Within RPBE//rev-vdW-DF2, the elementary step H2O2* → OOH* + H* on PF3-covered Rh(111) with 3.0 preadsorbed PF3 per nm² (slab cell with a surface area of 1.01 nm²) (remark: not checked against measurements; an adsorbed state may be short-lived) is found to have a ΔE of reaction with adsorbates at infinite separation of -0.03 eV.
CH3CH2OH(ad) → CH2CH2OH(ad) + H(ad) on Cp/Mo(110) (Cp precoverage 2.3 × 10¹⁴ cm⁻²) (slab cell with a surface area of 1.75 nm²) was studied in RPBE//rev-vdW-DF2 (remark: not checked against measurements), where its ΔE of reaction with adsorbates at infinite separation equals 0.05 eV.
the reaction cyclo[CH2CH2CH2CHCH]* → cyclo[CH2CH2CHCHCH]* + H* on Ir(100) was studied in optB88-vdW//rev-vdW-DF2 (remark: not checked against measurements), where its ΔE of reaction with adsorbates at infinite separation equals -0.39 eV.
Within optB88-vdW//rev-vdW-DF2, the fragmentation of surface-bound [Al(CH3CH(CH2)CH3)2(acac)] into Al(CH3CH(CH2)CH3)2 and acac adsorbates on the aluminum/ruthenium-terminated (110) facet of RuAl (acac: acetylacetonate) (remark: this method puts whole depositions too far uphill) is found to have a ΔE of reaction with adsorbates at infinite separation of 0.36 eV.
the reaction Zr(N(CH3)2)2(Cp)* → Zr(N(CH3)2)2* + (Cp)* on Al-terminated D023-ZrAl3(110) was studied in rev-vdW-DF2 (remark: this method puts whole depositions too far uphill), where its ΔE of reaction with adsorbates at infinite separation equals 0.88 eV.
Within rev-vdW-DF2, the reaction Ni(iPr-amd)* + H* → Ni* + HiPr-amd* on Al-terminated Ni2Al3(10-11) (HiPr-amd: N,N'-diisopropylacetamidine, iPr-amd: N,N'-diisopropylacetamidinate) (remark: this method puts whole depositions too far uphill) is found to have a ΔE of reaction with adsorbates at infinite separation of 0.46 eV.
Within rev-vdW-DF2, the elementary step CN_ads → C_ads + N_ads at the Al-terminated NiAl(100) surface (remark: not checked against measurements) is found to have a ΔE of reaction with adsorbates at infinite separation of -1.11 eV.
Within rev-vdW-DF2, HCOOH* to HCO* + OH* conversion on a chd-precovered Ru(0001) surface (1.3 chd per nm²) (1.59 nm² cell, chd: 1,3-cyclohexadiene) (remark: not checked against measurements; an adsorbed state may be short-lived; the search may have missed a lower arrangement of the layer) is found to have a ΔE of reaction with adsorbates at infinite separation of -0.57 eV.